Calculated properties

- NbW3Te2S2Se4, sheet: r²SCAN DOS within ~0.4 eV of E_F 0.421 states/eV per atom, ΔE_mix vs. isostructural 2D NbW₃S₄Se₄ and 2D NbW₃Te₄Se₄ 8.828 meV per atom
- LuNi₂B₂C [I4/mmm], Ni-site Al (Al_Ni), 25% Al: GGA-PBE DOS within ~0.4 eV of E_F 0.350 states/eV per atom
- Li3N-type Na₃N, N-site C (C_N), 1 in 8: PBE+D3 (remark: doubtful: the cell isn't fully relaxed) DOS within ~0.4 eV of E_F 0.248 states/eV per atom
- TiTaC [Imma]: r²SCAN (remark: doubtful: the average over energy may be far from the value at the Fermi level itself, and can even change the other way) DOS within ~0.4 eV of E_F 0.589 states/eV per atom
- ordered PtTe₀.₂₅S₀.₂₅Se₁.₅ [Pm]: rev-vdW-DF2 DOS within ~0.4 eV of E_F 0.275 states/eV per atom
- La₃AlC [Pm3̄m], Al-site Sb (Sb_Al), 1 in 8: GGA-PBEsol DOS within ~0.4 eV of E_F 0.729 states/eV per atom
- Ni₃Al₅ [P4/mmm], Ni-site Au (Au_Ni) (site 2 of 3), 16.7% Au: r²SCAN DOS within ~0.4 eV of E_F 0.344 states/eV per atom
- Ti3GaO6 [R3]: GGA-PBE DOS within ~0.4 eV of E_F 0.574 states/eV per atom, spin polarization around the Fermi energy 10.58 %, highest spin moment of any atom 0.419 μ_B
- NiSiAs [F4̄3m], Si-site Sn (Sn_Si), 1 in 8: optB88-vdW DOS within ~0.4 eV of E_F 0.516 states/eV per atom
- filled skutterudite LaFe₄P₁₂, P-site Se (Se_P), 1 in 24: LDA (remark: doubtful) DOS within ~0.4 eV of E_F 0.171 states/eV per atom
- CGeSi6 [P3m1], Al substituting for Ge, 1 in 4: GGA-PBE DOS within ~0.4 eV of E_F 0.133 states/eV per atom
- HfMoCN [P3m1], Ti substituting for Hf, 1 in 9: GGA-PBE DOS within ~0.4 eV of E_F 0.386 states/eV per atom
- Ti₃CN₂ [P2₁/m]: PW91 DOS within ~0.4 eV of E_F 0.368 states/eV per atom
- In₂Ga₄AsSb₅ [Pm]: PW91 (remark: doubtful) DOS within ~0.4 eV of E_F 0.060 states/eV per atom
- Ga₂AlBSb₄ [R3m]: LDA DOS within ~0.4 eV of E_F 0.048 states/eV per atom
- FeIn₂S₄ [Fd3̄m]: GGA-PBE DOS within ~0.4 eV of E_F 0.373 states/eV per atom, spin polarization around the Fermi energy -96.86 %, highest spin moment of any atom 3.258 μ_B